Calculated properties

## a-Si3N4 with 4.3 NH2/nm² and 4.3 NH/nm², reaction [C5H7O2]* + Mo(NtBu)2(NMe2)2 → NMe2* + [C5H7O2]Mo(NtBu)2(NMe2) (Mo(NtBu)2(NMe2)2 = bis(tert-butylimido)bis(dimethylamido)molybdenum) at a full inhibitor layer of acetylacetone (enol) (bound by Hacac + NH2* → C5H7O2* + NH3; 3.4 per nm²), 1.16 nm² slab cell, gas phase at 10 Pa
transition-state theory on rev-vdW-DF2//r2SCAN+rVV10 results
remark: not checked against measurements; crowded by its periodic images; from a constrained structure, not a true saddle; its edge-sharing tetrahedra may be unusually reactive; one patch of a glass that a learned potential made; the slab has a lower form; with estimated vibrations
Arrhenius parameter E_a for the rate constant from the adsorbed state at 250 °C: 5.69 eV
log k (base 10, k in s⁻¹) for the surface reaction from the adsorbed state at 250 °C: -44.1

## a-SiO2 with a surface OH coverage of 4.1 per nm², reaction O-H* + Ru(EtCp)(dmpd) → O-Ru(EtCp)* + Hdmpd (Ru(EtCp)(dmpd) = (2,4-dimethylpentadienyl)(ethylcyclopentadienyl)ruthenium), 1.45 nm² slab cell, gas phase at 10 Pa
transition-state theory on ωB97M-V//r2SCAN+rVV10 results
remark: r2SCAN+rVV10 missed its lab check on sticking probabilities; an approximate top, which may be no true saddle; one patch of a glass that a learned potential made; the slab has a lower form
Arrhenius parameter E_a for the rate constant from the adsorbed state at 250 °C: 0.74 eV
log k (base 10, k in s⁻¹) for the surface reaction from the adsorbed state at 250 °C: 5.5
common logarithm of the rate coefficient for the reverse process (per second) at 250 °C: 8.7
log10(forward TOF / s⁻¹) at 250 °C, without the back reaction: 2.9

## W (110), bare, reaction Hf(NMe2)4 → C8H23HfN4* + H* (by C-H scission; Hf(NMe2)4 = tetrakis(dimethylamido)hafnium) at a full inhibitor layer of butanethiol (bound by BuSH → C4H9* + S* + ½ H2; 2.7 per nm²), less one molecule per cell,, 1.48 nm² slab cell, gas phase at 10 Pa
transition-state theory on rev-vdW-DF2//r2SCAN+rVV10 results
remark: not checked against measurements; an unconfirmed saddle; with estimated vibrations
Arrhenius parameter E_a for the rate constant from the adsorbed state at 250 °C: 0.49 eV
log k (base 10, k in s⁻¹) for the surface reaction from the adsorbed state at 250 °C: 8.4
common logarithm of the rate coefficient for the reverse process (per second) at 250 °C: 6.9
log10 γ (γ = reaction probability per collision) at 250 °C: -5.3

## Ru (0001), bare, reaction Hf(NO3)4 → HfN4O12* (with its ring open) at a full inhibitor layer of acetylacetone (enol) (bound by Hacac → C5H7O2* + ½ H2; 2.5 per nm²), 1.57 nm² slab cell, gas phase at 10 Pa
transition-state theory on r2SCAN+rVV10 results
remark: not checked against measurements; from a constrained structure, not a true saddle; the adsorbed precursor is ionized, so this holds only at about one per cell; the inhibitors move aside, over an unknown barrier; the rate leaves out the wait in a deeper state, so may be far too fast; the top may be a constrained point on the way into the layer; with estimated vibrations
Arrhenius parameter E_a for the rate constant from the adsorbed state at 250 °C: 0.70 eV
log10(A / s⁻¹) for the reaction from the adsorbed state at 250 °C: 12.1
log k (base 10, k in s⁻¹) for the surface reaction from the adsorbed state at 250 °C: 5.3

## a-Al2O3 with a surface OH coverage of 7.2 per nm², reaction W(CO)6 → W(CO)5* + CO at a full inhibitor layer of (dimethylamino)trimethylsilane (bound by SiMe3(NMe2) + H* → SiC3H9* + C2H7N; 2.7 per nm²), less one molecule per cell,, 1.11 nm² slab cell, gas phase at 10 Pa
transition-state theory on ωB97M-V//r2SCAN+rVV10 results
remark: not checked against measurements; one patch of a glass that a learned potential made; the slab has a lower form; with estimated vibrations
Arrhenius parameter E_a for the rate constant from the adsorbed state at 250 °C: 1.46 eV
log k (base 10, k in s⁻¹) for the surface reaction from the adsorbed state at 250 °C: -2.9
common logarithm of the rate coefficient for the reverse process (per second) at 250 °C: 1.4
log10 k in s⁻¹ for the product desorption step at 250 °C: 13.0
log10 γ (γ = reaction probability per collision) at 250 °C: -13.2